Computed values

Formula	System	Theory	Remark	Energy of the heaped or upright form less the flat-lying form [eV]
a 6-atom Ti cluster on bare TaC(100)	unreacted with the surface	DFT (PBEsol)	the same calculation in r2SCAN+rVV10 missed its lab check; its magnetic state differs between methods	0.73
4-atom iron nucleus on the clean monoclinic HfO₂(-111) surface	adsorbed without reacting with the surface	DFT (PBEsol)	the same calculation in r2SCAN+rVV10 missed its lab check	0.07
4-atom In cluster on Ru(0001), with a full layer of H in fcc hollows	adsorbed without reacting with the surface	DFT (PBEsol)	the same calculation in r2SCAN+rVV10 missed its lab check	0.25
3-atom Pt cluster on TiN(111) terminated by a complete O layer at the positions of the next N layer	adsorbed without reacting with the surface	r2SCAN+rVV10	this method missed its lab check; a much lower form may have been missed; rests on an intact structure that is metastable against reacting with the surface; an idealized termination	-1.73
W_5/MgO(100) (clean surface)	adsorbed without reacting with the surface	r2SCAN+rVV10	this method missed its lab check; the flat form isn't level	-2.19
In 3-atom cluster on α-cristobalite SiO₂(101) with 4.9 F per square nanometre	adsorbed without reacting with the surface	DFT (PBEsol)	the same calculation in r2SCAN+rVV10 missed its lab check; rests on an intact structure that is metastable against reacting with the surface; the flat form isn't level	-0.01
Pt cluster with 6 atoms on Mo(110)	adsorbed without reacting with the surface	RPBE	the same calculation in r2SCAN+rVV10 missed its lab check	2.32
Sn cluster with 3 atoms on Cu(111)	adsorbed without reacting with the surface	RPBE	the same calculation in r2SCAN+rVV10 missed its lab check	1.06
In_6 cluster on 1L-WSe₂	adsorbed without reacting with the surface	r2SCAN+rVV10	this method missed its lab check	-0.12
6-atom Ta cluster on bare θ-TaN(0001), ending in Ta	adsorbed without reacting with the surface	RPBE	the same calculation in r2SCAN+rVV10 missed its lab check; a larger cell may hold a lower, longer shape	-0.39
6-atom Cu cluster on single-layer hexagonal BN	adsorbed without reacting with the surface	RPA@PBEsol//r2SCAN+rVV10	the flat form isn't level; not checked against measurements; its convergence wasn't tested	-0.13
5-atom Cu cluster on bare hexagonal La2O3(0001)	adsorbed without reacting with the surface	rev-vdW-DF2	the same calculation in r2SCAN+rVV10 missed its lab check	0.03
Ni_4/GaN(10-10) (clean surface)	adsorbed without reacting with the surface	r2SCAN+rVV10	this method missed its lab check	1.01
3-atom aluminum cluster supported on monolayer PtSe₂ in the 1T phase	adsorbed without reacting with the surface	r2SCAN+rVV10	this method missed its lab check; rests on an intact structure that is metastable against reacting with the surface; the flat form isn't level	-0.05
Ti_4 cluster on 1L-MoS₂	adsorbed without reacting with the surface	r2SCAN+rVV10	this method missed its lab check; rests on an intact structure that is metastable against reacting with the surface	0.29
Mo_6 cluster on the clean W-terminated WC(0001) surface	adsorbed without reacting with the surface	DFT (PBEsol)	the same calculation in r2SCAN+rVV10 missed its lab check; a larger cell may hold a lower, longer shape	0.69